Calculated properties

With PBE0-D3(BJ)/SMD//B3LYP-D4 with no outer waters, we obtain for the aqueous conversion of [In(CH2N5)2(OH)(H2O)3] (distorted octahedral, singlet, ligand bound by 2 ring N) to [In(CH2N5)(CH3N5)(OH)2(H2O)2] (octahedral, singlet, ligand bound by 2 ring N, protonated at ring N) (balanced by liquid water; ligand, in any protonation state: 5-aminotetrazolate) (remark: not checked against measurements) a ΔG° at 25 °C of -3.6 kJ/mol.
Calculations on an intermediate of the gas-phase ligand exchange Pt(CH3)2(cod) + SiH2I2 → Pt(CH3)(cod)I + SiH2ICH3 (singlet, whose only reacting bonds are the old Pt-C and the new Pt-I; cod: 1,5-cyclooctadiene) with r2SCAN-D4//ωB97X-D3(BJ) (remark: not checked against measurements) yield a H − H(separated reactants) at 298 K of -10.3 kJ/mol.
With DD-r2SCAN, we obtain for Li substituting for Mg next to Li substituting for Mg in MgO (ground-state structure at each charge state q) (remark: the supercell may bias an open shell's anisotropy; not checked against measurements) an algebraically smallest eigenvalue of P_ij, the elastic dipole tensor, in the 0 charge state (positive if the crystal expands) of -2.4 eV, a median of the three elastic dipole tensor eigenvalues for the defect with charge 0 (positive when the crystal tends to expand) of 0.0 eV and a largest principal value of the elastic dipole tensor in charge state 0 (positive for lattice expansion) of 7.6 eV.
Calculations on gaseous Sn(NEtMe)2 (name: bis(ethylmethylamido)tin) with binary-encounter-Bethe (BEB) theory on G0W0 levels//ωB97X-D3(BJ) (remark: not checked against measurements) yield a Maxwell-averaged electron ionisation rate coefficient ⟨σv⟩ at T_e = 2 eV of 1.3e-15 m³/s, a Maxwell-averaged electron ionisation rate coefficient ⟨σv⟩ at T_e = 3 eV of 8.2e-15 m³/s, a Maxwell-averaged electron ionisation rate coefficient ⟨σv⟩ at T_e = 5 eV of 4.5e-14 m³/s and a Maxwell-averaged electron ionisation rate coefficient ⟨σv⟩ at T_e = 10 eV of 2.1e-13 m³/s.
Calculations on P on N's site in Al7BN8 (Cm) (an ordered alloy, on the 2a site with 1 B + 3 Al neighbours at a mean 1.83 Å) with G0W0 from r2SCAN + r2SCAN relaxation energies (remark: the host's gap may be too narrow; not converged with the cell's size; not checked against measurements) yield a transition level ε(0/+2) measured from the VBM of 1.51 eV.
With r2SCAN meta-GGA, we obtain for a Zn atom (bonded to 4 O; 3.76 Å from the defect) at an O vacancy (charge +2; the missing O was bonded to 2 Ga and 1 Zn; nearest metals Ga at 2.0 Å, Zn at 2.2 Å, Ga at 2.2 Å, Ga at 2.9 Å and Ga at 2.9 Å) in a-InGaZnO (In:Ga:Zn = 1:3:2) (remark: not checked against measurements; a learned potential made the glass; without the cell's charged background, about 0.2 eV higher per unit of positive charge; with the core hole its sign may differ) an initial-state Zn 1s binding energy relative to the average for zinc in the defect-free film of 0.49 eV and a Zn 1s binding energy shift in the initial-state approximation, relative to the same atom without the defect of 0.23 eV.
Calculations on Si substituting for Hf next to W substituting for Hf in monoclinic HfO2 (P2_1/c, No. 14) (N↑ − N↓ equivalent to 1 μB at q = +1 and 2 μB at q = 0, higher-lying local minimum at q = +1) with HSE06 hybrid DFT (remark: such values missed their lab check) yield an emission FWHM at 0 K for electron capture in charge state +1 of 0.53 eV.
Calculations on the reaction La-O + NH3 → La-NH2 + H-O of one molecule with one La-O bond in amorphous-phase La2Hf2O7 (averaged over 3 representative bonds) with PBE0-D3(BJ) on r2SCAN+rVV10 geometries (remark: the same calculation in r2SCAN+rVV10 missed its lab check on reaction energies; a learned potential made the glass; the search is unsure in glasses with a metal; at some sites the attacked bond doesn't fully break; at some sites it includes a lasting rearrangement of the glass; at some sites the energy may include a settling of the glass) yield a ΔE_rxn (vs. free molecule + empty glass, negative = favourable) of 1.02 eV.
Calculations on Co_2 on α-cristobalite SiO2(101) with 4.9 Cl/nm² (putative global minimum, unreacted with the surface) with r2SCAN+rVV10 (remark: this method missed its lab check; rests on an intact structure that is metastable against reacting with the surface; the flat form may be barely stable, or a saddle; the reference is hcp Co, though this method puts fcc lower) yield a formation energy per metal atom (reference: bulk metal) of 3.47 eV.
With DD-PBE0 on HSE06 geometries, we obtain for O substituting for As next to Se substituting for As in AsGa (charge +1, spin 1/2, about Cs symmetry, nucleus: As with 4 Ga at 2.45 to 2.47 Å, 10.24 Å from the atom with the most spin) (remark: this charge is never the stable one; the isotropic part lacks core polarization) a ⁷⁵As isotropic hyperfine coupling constant a_iso of 9.11 MHz and a ⁷⁵As anisotropic hyperfine constant b (A∥ = a + 2b) of 1.97 MHz.
With r2SCAN ΔSCF, we obtain for an O atom (bonded to 1 Hf at 1.98 Å and 1 Zr at 1.99 Å with an angle of 153°; 2.8 Å from the defect's centre; 4.2 Å into the orthorhombic Hf0.5Zr0.5O2 from the electrode's outer plane that the polarization points away from) at N on O's site (1.8 Å into the orthorhombic Hf0.5Zr0.5O2 from the electrode's outer plane that the polarization points away from) in a stack of W(001)/orthorhombic Hf0.5Zr0.5O2/W(001) stack (remark: atoms' shifts narrowly missed their lab check; one small model of the interface) a ΔBE (O 1s, same atom, with defect minus without) of 0.32 eV.
Calculations on the band of the Si-O stretch of O bonded to Hf and Si (mixed with the Si-O stretch of OH bonded to Si; one mode per cell) at the reacting site after the step O-H* + HfCl4 → O-HfCl3* + HCl on 4H-SiC(0001) passivated with one OH group per surface silicon (cell area 1.0 nm²) with r2SCAN+rVV10 (remark: an idealized termination; the product may have lower forms) yield a harmonic wavenumber of 989 cm⁻¹ and a harmonic frequency ω of the deuterated analog (D for H) of 992 cm⁻¹.